{"compound": "pristine m-HfO2(001)", "system": "ordered monolayer of the thiol C11H24OS (R-SH → RS* + H*, R = 11-hydroxyundecyl, H* on a surface anion), 1-molecule cell, 3.79 molecules/nm²", "method": "rev-vdW-DF2", "remark": "not checked against measurements", "average reaction energy per adsorbate (uncoated surface and gas as reference, negative = favourable) [eV]": -2.47, "grafting energy per unit area from the vapour onto the ungrafted surface (negative = favourable) [eV/nm²]": -9.4}